Calculated properties

MgCdZnSe$_{3}$ (space group Cm), neutral missing Se atom (next to 1 Cd, 1 Mg and 2 Zn), 36-atom simulation cell / DFT (r2SCAN) / mean outward relaxation of the nearest neighbours around the defect: -0.197 Å / maximum change in position of a host atom: 0.967 Å
Mg2TiO4 (space group Pbam), neutral Ti vacancy, 28-atom cell / DFT (r2SCAN) / mean outward relaxation of the nearest neighbours around the defect: 0.246 Å / maximum change in position of a host atom: 0.278 Å
RuCuZn$_{2}$ (space group P4/mmm), neutral missing Cu atom, 32-atom simulation cell / DFT (r2SCAN) / mean outward relaxation of the nearest neighbours around the defect: -0.028 Å / maximum change in position of a host atom: 0.075 Å
In$_{5}$GaP$_{6}$ (space group P3m1), neutral missing In atom (site 3 of 5), 36-atom simulation cell / DFT (r2SCAN) / mean outward relaxation of the nearest neighbours around the defect: -0.161 Å / maximum change in position of a host atom: 0.243 Å
Ga4Al3As7 (space group C2), neutral As vacancy (site 4 of 4), 56-atom cell / DFT (r2SCAN) / mean outward relaxation of the nearest neighbours around the defect: -0.283 Å / maximum change in position of a host atom: 0.406 Å
LaScAl$_{2}$ (space group Fm$\bar{3}$m), neutral missing Al atom, 64-atom simulation cell / DFT (r2SCAN) / mean outward relaxation of the nearest neighbours around the defect: -0.074 Å / maximum change in position of a host atom: 0.274 Å
In$_{3}$Ga$_{2}$Al$_{2}$Sb$_{7}$ (space group Cm), neutral missing In atom (site 2 of 3), 42-atom simulation cell / DFT (r2SCAN) / mean outward relaxation of the nearest neighbours around the defect: -0.398 Å / maximum change in position of a host atom: 0.473 Å
Sc4N2Se3 (space group C2/m), neutral Sc vacancy (3-fold site), 27-atom cell / DFT (r2SCAN) / mean outward relaxation of the nearest neighbours around the defect: 0.319 Å / maximum change in position of a host atom: 0.420 Å
Cu$_{2}$SiTe$_{3}$ (space group Cm), neutral Si on the Te site (next to 2 Cu and 2 Si), 30-atom simulation cell / DFT (r2SCAN) / mean outward relaxation of the nearest neighbours around the defect: -0.249 Å / maximum change in position of a host atom: 0.262 Å
MgPtAl (space group Pnma), neutral missing Mg atom, 24-atom simulation cell / DFT (r2SCAN) / mean outward relaxation of the nearest neighbours around the defect: -0.009 Å / maximum change in position of a host atom: 0.077 Å
ordered Ta$_{0.5}$Nb$_{0.5}$As$_{0.5}$P$_{0.5}$ (space group P1), neutral missing P atom (site 1 of 2), 24-atom simulation cell / DFT (r2SCAN) / mean outward relaxation of the nearest neighbours around the defect: 0.024 Å / maximum change in position of a host atom: 0.067 Å
LaRhNiGa2 (space group P4/nmm), neutral Rh-on-Ni antisite, 30-atom cell / DFT (r2SCAN) / mean outward relaxation of the nearest neighbours around the defect: 0.098 Å / maximum change in position of a host atom: 0.130 Å